- SbS in C2/c: r2SCAN+rVV10 average surface energy of the equilibrium crystal shape 0.19 J/m2, percentage area of the main crystallographic form in the equilibrium habit 41 %, ECS flatness 1.11, elongation of the crystal's equilibrium form 1.15, sphericity (Wulff construction) 0.93, nanoparticle formation energy (size 5 nm) -0.194 eV atom⁻¹
- 9R-barium ruthenium trioxide: r²SCAN average surface energy of the equilibrium crystal shape 0.94 J/m2, percentage area of the main crystallographic form in the equilibrium habit 47 %, ECS flatness 1, elongation of the crystal's equilibrium form 1.28, sphericity (Wulff construction) 0.92, nanoparticle formation energy (size 5 nm) -1.937 eV atom⁻¹
- Bi2Ca7SiO6 in Cmcm: r²SCAN average surface energy of the equilibrium crystal shape 0.71 J/m2, percentage area of the main crystallographic form in the equilibrium habit 48 %, ECS flatness 1.94, elongation of the crystal's equilibrium form 1.03, sphericity (Wulff construction) 0.82, nanoparticle formation energy (size 5 nm) -2.457 eV atom⁻¹
- RaMnO3 in P63/mmc: r2SCAN+U average surface energy of the equilibrium crystal shape 0.80 J/m2, percentage area of the main crystallographic form in the equilibrium habit 68 %, ECS flatness 1, elongation of the crystal's equilibrium form 2.1, sphericity (Wulff construction) 0.86, nanoparticle formation energy (size 5 nm) -2.387 eV atom⁻¹
- Na3Ga3SiSe8 in P4/nbm: r2SCAN+rVV10 average surface energy of the equilibrium crystal shape 0.36 J/m2, percentage area of the main crystallographic form in the equilibrium habit 41 %, ECS flatness 1, elongation of the crystal's equilibrium form 2.59, sphericity (Wulff construction) 0.85, nanoparticle formation energy (size 5 nm) -0.837 eV atom⁻¹
- Sr2Ir6TlGe2Si2As2 in I4/mmm: r²SCAN average surface energy of the equilibrium crystal shape 0.42 J/m2, percentage area of the main crystallographic form in the equilibrium habit 77 %, ECS flatness 6.74, elongation of the crystal's equilibrium form 1, sphericity (Wulff construction) 0.54, nanoparticle formation energy (size 5 nm) -0.516 eV atom⁻¹
- ordered K0.5Li1.5Si2O5 in C2/m: r2SCAN+rVV10 average surface energy of the equilibrium crystal shape 0.73 J/m2, percentage area of the main crystallographic form in the equilibrium habit 58 %, ECS flatness 2.91, elongation of the crystal's equilibrium form 1.09, sphericity (Wulff construction) 0.74, nanoparticle formation energy (size 5 nm) -2.746 eV atom⁻¹
- ilmenite-type lithium metatantalate: r²SCAN average surface energy of the equilibrium crystal shape 0.58 J/m2, percentage area of the main crystallographic form in the equilibrium habit 41 %, ECS flatness 3.04, elongation of the crystal's equilibrium form 1, sphericity (Wulff construction) 0.74, nanoparticle formation energy (size 5 nm) -2.835 eV atom⁻¹
- Cu6YCa7O12Cl4 in Amm2: r2SCAN+rVV10 average surface energy of the equilibrium crystal shape 0.57 J/m2, percentage area of the main crystallographic form in the equilibrium habit 68 %, ECS flatness 4.26, elongation of the crystal's equilibrium form 1.01, sphericity (Wulff construction) 0.66, nanoparticle formation energy (size 5 nm) -2.200 eV atom⁻¹
- NpHfC2 in R-3m: r²SCAN average surface energy of the equilibrium crystal shape 1.51 J/m2, percentage area of the main crystallographic form in the equilibrium habit 100 %, ECS flatness 1, elongation of the crystal's equilibrium form 1.04, sphericity (Wulff construction) 0.81, nanoparticle formation energy (size 5 nm) -0.443 eV atom⁻¹
- CsNaTh5Sb6 in R3m: r2SCAN+rVV10 average surface energy of the equilibrium crystal shape 0.26 J/m2, percentage area of the main crystallographic form in the equilibrium habit 74 %, ECS flatness 6.23, elongation of the crystal's equilibrium form 1, sphericity (Wulff construction) 0.53, nanoparticle formation energy (size 5 nm) -0.810 eV atom⁻¹
- In2GeTe in P-4m2, face: (0 0 1): r2SCAN+rVV10 average surface energy of the equilibrium crystal shape 0.58 J/m2, percentage area of the main crystallographic form in the equilibrium habit 57 %, ECS flatness 1.04, elongation of the crystal's equilibrium form 1, sphericity (Wulff construction) 0.95, nanoparticle formation energy (size 5 nm) -0.053 eV atom⁻¹
- RhIrC4N4 in I4/m, face: (0 0 1): r2SCAN+rVV10 (remark: with most of the surface rearranged) average surface energy of the equilibrium crystal shape 0.61 J/m2, percentage area of the main crystallographic form in the equilibrium habit 48 %, ECS flatness 3.4, elongation of the crystal's equilibrium form 1, sphericity (Wulff construction) 0.73, nanoparticle formation energy (size 5 nm) 0.413 eV atom⁻¹
- Sn2RuEr2SiTe in P4/nmm: r²SCAN average surface energy of the equilibrium crystal shape 0.63 J/m2, percentage area of the main crystallographic form in the equilibrium habit 57 %, ECS flatness 2.62, elongation of the crystal's equilibrium form 1, sphericity (Wulff construction) 0.77, nanoparticle formation energy (size 5 nm) -0.727 eV atom⁻¹
- CsTaF6 (caesium hexafluorotantalate) in R-3m: r²SCAN average surface energy of the equilibrium crystal shape 0.11 J/m2, ECS flatness 1, elongation of the crystal's equilibrium form 1.22, nanoparticle formation energy (size 5 nm) -3.515 eV atom⁻¹
- CdAl2B3 in P-3m1: r²SCAN average surface energy of the equilibrium crystal shape 0.55 J/m2, percentage area of the main crystallographic form in the equilibrium habit 66 %, ECS flatness 4.24, elongation of the crystal's equilibrium form 1, sphericity (Wulff construction) 0.67, nanoparticle formation energy (size 5 nm) 0.098 eV atom⁻¹